{"compound": "Cl2H8MnN4", "space_group": "C2/m, #12", "method": "HSE06", "unit cell dimension a [Å]": 9.107, "cell length b [Å]": 8.290, "unit-cell parameter c [Å]": 4.307}
{"compound": "C4Ta3Ti5", "space_group": "Cm, #8", "system": "boron on the carbon site (B_{C}) (next to 2 Ta and 4 Ti), 1 of 8 replaced", "method": "r2SCAN+SOC", "remark": "doubtful: it includes the strain energy of another functional's geometry", "substitution energy E_sub [eV]": 1.02}
{"compound": "AlRu2Si", "space_group": "P4/mmm, #123", "system": "(110) face, d_slab = 6.2 Å", "method": "LDA", "work function [eV]": 5.13}
{"compound": "CoHfMnNb", "space_group": "F-43m, #216", "system": "(110) face, d_slab = 8.7 Å", "method": "optB88-vdW", "calculated VBM–CBM gap [eV]": 0.00}
{"compound": "AgCoZr4", "space_group": "P4/mcc, #124", "system": "niobium on the zirconium site (Nb_{Zr}), 1 of 16 replaced", "method": "r2SCAN", "remark": "doubtful: the cells may differ in a second way, such as a distortion that only some of them made, so their differences needn't come from the stated change", "unit-cell parameter c [Å]": 5.407, "average distance from the impurity site to the 2 nearest atoms [Å]": 2.709, "ΔV/V (per-atom volumes) [%]": -1.032}
{"compound": "AsSc4Te4", "space_group": "C2/m, #12", "system": "(010) face, d_slab = 4.0 Å", "method": "HSE06", "remark": "doubtful: it includes the strain energy of another functional's geometry", "surface energy σ [J m⁻²]": 0.62}
{"compound": "AlLa2Si", "space_group": "Pmc2_1, #26", "system": "(010) face, d_slab = 18.2 Å", "method": "rev-vdW-DF2", "work function [eV]": 3.52}
{"compound": "Ti3TaRu2", "space_group": "P4/mmm", "system": "(110) surface, 4.3 Å film", "method": "PBEsol", "surface energy σ [J m⁻²]": 2.45}
{"compound": "ordered In0.5Ga0.5Sb", "space_group": "Pmc2_1, #26", "lab value": "In0.5Ga0.5Sb (alloy, F-43m): band gap 0.34 eV", "method": "HSE06", "calculated VBM–CBM gap [eV]": 0.37}
{"compound": "Cu3Zr", "space_group": "P6_3/mmc, #194", "system": "(0001) face, d_slab = 8.4 Å", "method": "HSE06", "work function [eV]": 4.08}
{"compound": "Al2CrGa", "space_group": "I4/mmm, #139", "system": "tungsten on the chromium site (W_{Cr}), 1 of 8 replaced", "method": "r2SCAN", "electronic DOS in a window of about ±0.4 eV centered on the Fermi energy [states/eV per atom]": 0.279, "spin polarisation near the Fermi level [%]": -11.38, "total magnetization of the cell [μ_B]": 1.021, "largest local spin magnetic moment μ_spin [μ_B]": 2.884}
{"compound": "Fe3Co3Ni4", "space_group": "P3m1", "method": "SevenNet-0 (machine-learned potential)", "bulk modulus [GPa]": 140}
{"compound": "AuSn2Sb", "space_group": "R-3m", "system": "(10-10) surface, 7.3 Å film", "method": "PBEsol", "work function [eV]": 4.29}
{"compound": "Fe5Pd7", "space_group": "C2/m, #12", "method": "r2SCAN", "net magnetic moment μ [Bohr magnetons per atom]": 1.47}
{"compound": "Ag4Cu", "space_group": "I4/mmm, #139", "system": "neutral silver-on-copper antisite (Ag_{Cu}), Cu-rich environment, 25 atoms per supercell", "method": "SevenNet-l3i5 (machine-learned potential)", "formation energy E_f [eV]": -0.04}
{"compound": "Al2CaLaSi2", "space_group": "P-3m1, #164", "system": "sodium on the calcium site (Na_{Ca}), 1 of 4 replaced", "method": "HISS", "electronic DOS in a window of about ±0.4 eV centered on the Fermi energy [states/eV per atom]": 0.334}
{"compound": "CrIrO8Sc2", "space_group": "Cmmm, #65", "system": "neutral iridium-on-scandium antisite (Ir_{Sc}), 24-atom supercell", "method": "r2SCAN", "mean outward displacement of first-shell atoms from the defect site [Å]": -0.097, "maximum host-atom displacement Δr_max [Å]": 0.115}
{"compound": "In5Ga2P2As5", "space_group": "Imm2", "system": "neutral Ga vacancy, 28-atom cell", "method": "PBEsol", "mean outward displacement of first-shell atoms from the defect site [Å]": -0.296, "maximum host-atom displacement Δr_max [Å]": 0.523}
{"compound": "GaGe2Sb", "space_group": "I-42d", "method": "PBEsol+D3(BJ)", "remark": "doubtful: it includes the strain energy of another functional's geometry", "enthalpy of formation [eV per atom]": 0.07}
{"compound": "Ca2Sr5", "space_group": "C2/m, #12", "system": "(110) face, d_slab = 10.6 Å", "method": "r2SCAN", "surface energy σ [J m⁻²]": 0.48}
{"compound": "AlCl6Co", "system": "nanosheet", "method": "r2SCAN+rVV10", "VBM depth below vacuum [eV]": 7.53}
{"compound": "BaGeSiZn2", "space_group": "I4mm, #107", "system": "strontium on the barium site (Sr_{Ba}), 1 of 5 replaced", "method": "SG4", "electronic DOS in a window of about ±0.4 eV centered on the Fermi energy [states/eV per atom]": 0.200}
{"compound": "In3RhSn2Sr3", "space_group": "P-62m, #189", "system": "(10-10) face, d_slab = 6.7 Å", "method": "PBEsol", "electronic DOS in a window of about ±0.2 eV centered on the Fermi energy [states/eV per atom]": 1.144}
{"compound": "HfP2S6", "space_group": "Fdd2", "method": "TPSSh", "calculated largest spacing between adjacent energy levels near the Fermi level [eV]": 3.142, "calculated HOMO-LUMO gap [eV]": 3.142}